When CaCd₂PdPt (No. 63) (using the CaMg₂PdPt cell parameters) is calculated with PET-MAD-S 1.6 (machine-learned potential), the lowest optical-branch frequency at the BZ center (negative for an imaginary mode) is 22.88 1/cm.

When ScAgSeTe (No. 166) is calculated with DFT-PBEsol, the lowest optical-branch frequency at the BZ center (negative for an imaginary mode) is 56.04 1/cm.

We ran rVV10 on ZrSn₃S₇Se (No. 156) (+3.38% shear, axes [112̄0] and [11̄00]) and found that its lowest optical-branch frequency at the BZ center (negative for an imaginary mode) is 18.88 1/cm.

When MgSc2GeO6 (P-3m1) is calculated with GAM, the lowest optical-branch frequency at the BZ center (negative for an imaginary mode) is 10.95 1/cm.

When WAg₃ (No. 47) is calculated with DFT-PBEsol, the lowest optical-branch frequency at the BZ center (negative for an imaginary mode) is 55.00 1/cm.

We ran r2SCAN+D3(BJ) on Hf₃Se₂ (No. 139) (uniaxial strain ∥ [110]: +1%) and found that its lowest optical-branch frequency at the BZ center (negative for an imaginary mode) is 72.23 1/cm.

We ran DFT-HSE06 on Pt₆SnPb₅ (No. 155) and found that its lowest optical-branch frequency at the BZ center (negative for an imaginary mode) is 54.21 1/cm.

We ran PET-MAD-S 1.6 (machine-learned potential) on indium(III) nitride (uniaxial strain ∥ [112̄0]: -2.4%) and found that its lowest optical-branch frequency at the BZ center (negative for an imaginary mode) is 83.42 1/cm.

We ran r2SCAN+D3(BJ) on CaY₂O₄ (No. 63) and found that its lowest optical-branch frequency at the BZ center (negative for an imaginary mode) is 33.79 1/cm, its average high-frequency dielectric constant is 3.853 and its directionally averaged long-wavelength refractive index is 1.963.

When Li4Se3S (P3m1) (+5.4% shear strain between [0001] and [11-20]) is calculated with MACE-MPA-0 (machine-learned potential), the lowest optical-branch frequency at the BZ center (negative for an imaginary mode) is 24.92 1/cm.

When In₄AlP₄Sb (No. 44) (uniaxial strain ∥ [010]: -0.75%) is calculated with DFT-r2SCAN, the lowest optical-branch frequency at the BZ center (negative for an imaginary mode) is 38.71 1/cm.

When Sc2S3 (C2/c) is calculated with DFT-PBEsol, the lowest optical-branch frequency at the BZ center (negative for an imaginary mode) is 108.3 1/cm, the Tr(κL)/3 at room temperature is 5.614 W/m-K and the orientation-averaged phonon thermal conductivity at room temperature for isotopically pure material is 5.634 W/m-K.

When MgLa2GeO6 (R-3) is calculated with r2SCAN+D3(BJ), the lowest optical-branch frequency at the BZ center (negative for an imaginary mode) is 42.95 1/cm, the average high-frequency dielectric constant is 4.386, the directionally averaged long-wavelength refractive index is 2.094 and the refractive index difference ne − no is -0.039.

When MgCd3Te4 (R3m) is calculated with DFT-PBEsol, the lowest optical-branch frequency at the BZ center (negative for an imaginary mode) is 23.29 1/cm.

When RbK₂ReO₄ (No. 82) ((001) in-plane biaxial strain of +1.6%, no out-of-plane cell relaxation) is calculated with SevenNet-0 (machine-learned potential), the lowest optical-branch frequency at the BZ center (negative for an imaginary mode) is 54.57 1/cm.

When titania (anatase) is calculated with BEEF-vdW, the lowest optical-branch frequency at the BZ center (negative for an imaginary mode) is 103.4 1/cm.